First-principles data

Crystal, Space group, Case, Method, Remark, Result
one Pd atom on free-standing intact monolayer h-BN under 2% biaxial tension, -, -, HSE06+rVV10 on r2SCAN+rVV10 geometries, the same calculation in r2SCAN+rVV10 missed its lab check, "E_bind at the most favourable binding site, free-atom reference, positive when bound 1.08 eV; ΔETS for atom permeation, referenced to the gas-phase atom 6.22 eV"
"O vacancy filled by one H in amorphous In-Ga-Zn oxide, In:Ga:Zn atomic ratio 1:4:1", -, site average, HSE06 + transition-state theory with r2SCAN prefactors, a learned potential made the glass; not checked against measurements, "log10 of the hop rate (s⁻¹) for the lowest-barrier jump of metal-bound H to form a hydroxyl, charge state +1, 100 °C -3.6; log10 of the hop rate (s⁻¹) for the lowest-barrier jump of metal-bound H to form a hydroxyl, charge state +1, 250 °C 1.1; log10 of the hop rate (s⁻¹) for the lowest-barrier jump of metal-bound H to form a hydroxyl, charge state +1, 400 °C 3.8"
the gas-phase dissociation LuI2 → LuI + I, -, -, PBE0-D3(BJ)//ωB97X-D3(BJ), not checked against measurements, BDE at 0 K 3.22 eV
wurtzite AlN co-doped with Mg (4.17% of cation sites) and Zr (4.17% of cation sites), -, "zero external stress, single Al44Mg2Zr2N48 SQS cell, concerted ferroelectric switching via layered hexagonal geometry", r2SCAN+rVV10, -, average anion displacement relative to the cations 1.161 Å; mean effective charge of an anion over its switching displacement -2.97 e
protonolysis reaction Ga(C2H5)3(g) + CH3OH(g) → Ga(C2H5)2(CH3O)(g) + C2H6(g), -, -, PW6B95-D3(BJ)//ωB97X-D3(BJ), the same calculation in ωB97M-V missed its lab check on activation energies, H(TS) − H(separated reactants) at 298 K on the singlet (S = 0) surface 31.3 kJ mol⁻¹
α-quartz SiO2, P3221, "B on Si's site next to interstitial F, charge -1, spin 1/2, about C1 symmetry, nucleus: Si with 5 O at 1.64 to 1.84 Å, 1.84 Å from the atom with the most spin", r2SCAN on HSE06 geometries, the isotropic part lacks core polarization, Fermi-contact hyperfine coupling a for silicon-29 48.2 MHz; ²⁹Si dipolar hyperfine coupling T (A∥ = a_iso + 2T) -1.90 MHz
Ga-Zn-O in the amorphous phase (Ga:Zn at. ratio 2:1), -, "O atom (bonded to 2 Ga and 1 Zn; 3.58 Å from the defect) at interstitial H (charge -1; as a hydroxyl; nearest metals Ga at 2.4 Å, Zn at 2.4 Å, Ga at 2.7 Å, Ga at 2.9 Å and Ga at 2.9 Å)", HSE06 on r2SCAN geometries, "such values missed their lab check; a learned potential made the glass; metals trap two of the electrons, and in HSE06 such forms are almost never as stable as charge +1; includes a lasting rearrangement of the glass; the sign means little, as η is near 1", ¹⁷O QCC (C_Q) -5.75 MHz
one He atom on free-standing graphene with a divacancy whose 4 rim atoms are replaced by O, -, -, transition-state theory on RPBE-D3(0) on r2SCAN+rVV10 geometries, "not checked against measurements; rough, by a factor of ten or more; no tunnelling", common logarithm of the passage rate in s⁻¹ through one opening from gas at 1 bar and 25 °C -20.2; common logarithm of the passage rate in s⁻¹ through one opening from gas at 1 bar and 400 °C -5.3
free pair of neutral phosphorus and barium atoms, -, "lowest-energy state found, zero impact parameter, as a function of c.m. collision energy", scalar-relativistic ωB97M-V, not checked against measurements, turning-point distance for a collision energy of 1000 eV 0.575 Å; turning-point distance for a collision energy of 3000 eV 0.387 Å
amorphous TiO2 surface bearing 4.1 OH groups per nm², -, "full inhibitor layer of (dimethylamino)trimethylsilane (bound by SiMe3(NMe2) + H* → SiC3H9* + C2H7N), supercell area 1.46 nm², surface density 3.4 molecules per nm²", rev-vdW-DF2//r2SCAN+rVV10, r2SCAN+rVV10 missed its lab check on layers' densities and losses; one patch of a glass that a learned potential made, "reaction energy per molecule, averaged over the layer -0.95 eV; reaction energy of putting back the most weakly held molecule -0.92 eV"
Cu on B's site in free-standing monolayer h-BN, -, -, r2SCAN+rVV10 + spin-orbit coupling, such values missed their lab check, acceptor ionization energy (−1/0) 2.65 eV; position of the 0/-1 defect transition level relative to E_vac -3.39 eV
4H-SiC, P63mc, "Cu on Si's site, on the hexagonal site of Si, net spin 2 μB at charge +1 and 3 μB at charge 0", DD-r2SCAN, the spin is unsure; such values missed their lab check, vertical emission energy for radiative electron capture at charge state +1 3.12 eV; vertical photoionisation energy for hole release from charge state +1 0.39 eV
gaseous Zr(NMe2)4⁺, -, "doublet, cation of: tetrakis(dimethylamido)zirconium (TDMAZ)", ωB97X-D3(BJ), -, smallest zirconium–nitrogen internuclear separation (central atom to ligand) 2.004 Å; maximum centre-to-ligand Zr–N distance 2.281 Å; smallest N–Zr–N bond angle 102 deg; widest angle at zirconium between two Zr–N bonds 115 deg
K2SrIn7, Cmcm, "r2SCAN structure, axes a < b < c", DFT-r2SCAN, -, Sharvin conductance per unit area through the (111) plane 0.195 ×10¹⁵ S/m²
reaction Ru(C6H6)(chd)* → Ru(cyclo[CH2CHCHCHCHCH])(C6H6)* + H* on Ru(0001) precovered with 7.5 O per nm², -, "1.59 nm² cell, chd: 1,3-cyclohexadiene", RPBE//rev-vdW-DF2, "the reactant is unbound in this method, so this means little", activation barrier relative to the adsorbed reactant 0.99 eV
O2Zr, "Pca21, No. 29", Pt_Zr defect, r2SCAN with HSE06 band edges, "spin-orbit coupling matters here, and is left out; less sure for a partly filled d or f shell; the carriers may be the host's own; a charge may not be stable; the host's gap may be too narrow", (+1/+2) defect level above the top of the valence band 0.66 eV; (+1/+2) defect level below the bottom of the conduction band 4.84 eV
HCOOH on Ge(100)-(2×1) with each dimer atom capped by a single H, -, "coverage 0.78 × 10¹⁴ cm⁻², molecular state", HSE06-D3//r2SCAN+rVV10, not checked against measurements, "adsorption energy, defined as E(adsorbate/surface) − E(surface) − E(free adsorbate) -0.34 eV"
NbSi2(s) formation via NbI5(g) + 13/4 SiH2Cl2(g) → NbSi2(s) + 5/4 SiI4(g) + 13/2 HCl(g), -, -, r2SCAN+rVV10//rev-vdW-DF2, "this method missed its lab check, putting depositions too far uphill", "ΔEel for the reaction 3.44 eV; free energy change of the reaction at 200 °C, 1 bar of each gas 1.41 eV; free energy change of the reaction at 300 °C, 1 bar of each gas 1.01 eV; free energy change of the reaction at 400 °C, 1 bar of each gas 0.61 eV"
(0001)-oriented rhenium with a clean surface, -, "etch step CH3Cl(g) → CH3 (on 3 Re) + Cl (on 3 Re) (CH3Cl breaking its C-Cl bond), lateral cell area of 1.05 nm²", r2SCAN+rVV10, not checked against measurements, "barrier height measured from the adsorbed state 0.47 eV; transition state energy with respect to the separated reactants -0.25 eV; activation energy of the reverse reaction 2.85 eV; Ea,overall (largest rise from any state to a later one) 0.47 eV"
alpha-Al2O3, -, "Si_Al defect, charge 0, spin 1/2, about C3 symmetry, nucleus: Al with 6 O at 1.84 to 1.98 Å, 3.37 Å from the atom with the most spin, mean of 3 alike", r2SCAN on HSE06 geometries, this charge is never the stable one; the isotropic part lacks core polarization, isotropic component of the aluminum-27 hyperfine interaction 14.9 MHz; b(²⁷Al) = (A∥ − A_iso)/2 0.89 MHz
"Mo_3 on Cl-terminated Si(100)-(2×1), one Cl per dimer atom", -, "lowest energy found, reactions with the surface allowed", DFT-PBEsol, "the same calculation in r2SCAN+rVV10 missed its lab check; an atom lies within the surface; includes the cost of raising sunken adatoms to the surface; it reacts with the surface, and a lower structure may well be missing", energy gain per atom on clustering of isolated adatoms (positive if clustering is favorable) 1.00 eV
"single Co adatom on suspended graphene containing a H-passivated divacancy, one H on each of its 4 edge atoms", -, -, HSE06+rVV10 on r2SCAN+rVV10 geometries, the same calculation in r2SCAN+rVV10 missed its lab check, "E_bind at the most favourable binding site, free-atom reference, positive when bound 0.64 eV; ΔETS for atom permeation, referenced to the gas-phase atom 0.54 eV; ΔE at the most stable site, relative to an adatom on the defect-free sheet -0.36 eV; ΔETS for passing through the sheet (ref. adatom on pristine sheet) 0.82 eV"
the gas-phase reaction TaCl4(NEtMe) → TaCl4(NHMe) + C2H4, -, -, ωB97M(2)//PBE0-D3(BJ), not checked against measurements, Δ‡H at 298 K (one step) 259.1 kJ mol⁻¹
"near-interface C dangling bond (top-layer C_Si, three C–C back bonds) in model 4 of polar-face 4H-SiC/SiO2", -, "0.9 Å into the 4H-SiC from interface 1, the Si face, (0001), of 4H-SiC against SiO2, total charge 0, reaction: C• + HCl → C-Cl + H", r2SCAN+rVV10 + transition-state theory with a kT/h prefactor, one path at one site in one model; not checked against measurements, log10 of the ZPE-corrected forward rate constant in s⁻¹ at 125 °C -1.8; log10 of the ZPE-corrected forward rate constant in s⁻¹ at 400 °C 4.5
uncovered (110) face of molybdenum, -, "C atom (bonded to 2 O and C, and to Mo of the surface) of intact adsorbed acetic acid, surface coverage 0.89 nm⁻²", r2SCAN ΔSCF on r2SCAN+rVV10 geometries, -, "EB(C 1s) (EF = 0, calibrated to one experimental line) 286.59 eV"
an isolated pair of neutral Xe and Re atoms, -, "lowest electronic state found, relative to the separate atoms", scalar-relativistic Hartree-Fock, "not checked against measurements; lacks spin-orbit coupling, which matters here", interatomic potential at 1.2 Å 149.6 eV; interatomic potential at 1.3 Å 102.2 eV; interatomic potential at 1.4 Å 70.17 eV; interatomic potential at 1.5 Å 48.44 eV; interatomic potential at 1.6 Å 33.95 eV; interatomic potential at 1.8 Å 17.18 eV
"Al,Ta:Hf0.5Zr0.5O2, orthorhombic Pbcn, 6.25% Al + 6.25% Ta on cation sites", -, "zero external stress, random alloy modelled by one Hf14Zr14Al2Ta2O64 SQS", DFT-PBEsol, not checked against measurements, shortest axis of the pseudocubic unit cell 4.907 Å; intermediate pseudocubic lattice constant 5.156 Å; longest cell edge in the pseudocubic setting 5.646 Å
clean W(110) surface after addition of 3.5 Cl/nm², -, "recoil ejection of Cl from the surface, outward normal impulse on an outermost chlorine atom bound to the surface via 3 tungsten neighbors, 0.85 nm² simulation cell at 0 K", DFT-r2SCAN, -, "mean length of its Cl-W bonds to the surface (before the kick) 2.56 Å; q(Cl) of the kicked atom (Bader partitioning, before recoil) -0.60 e; average Bader charge on the bonded W neighbours prior to recoil 0.13 e"
gas-phase ion-pair formation e⁻ + NiCp(allyl) → NiCp⁺ + allyl⁻ + e⁻, -, -, PBE0-D3(BJ)//ωB97X-D3(BJ), not checked against measurements, 0 K thermochemical threshold energy 9.25 eV
the gas-phase ion-pair formation e⁻ + OsO3F2 → OsO2F2⁺ + O⁻ + e⁻, -, -, ωB97M-V//ωB97X-D3(BJ), not checked against measurements, 0 K thermochemical threshold energy 12.18 eV
clean TiN(100), -, "O atom (bonded to H and C, and to Ti of the surface) of intact adsorbed MeOH, surface coverage 0.86 nm⁻²", RPBE ΔSCF on r2SCAN+rVV10 geometries, "its lab check passed, but had no case like this", "EB(O 1s) (EF = 0, calibrated to one experimental line) 534.30 eV"
single Mo adatom on a free-standing pristine 1T-HfSe2 monolayer, -, -, HSE06+rVV10 on r2SCAN+rVV10 geometries, the same calculation in r2SCAN+rVV10 missed its lab check; may not be converged, "E_bind at the most favourable binding site, free-atom reference, positive when bound 2.75 eV; ΔETS for atom permeation, referenced to the gas-phase atom -0.62 eV"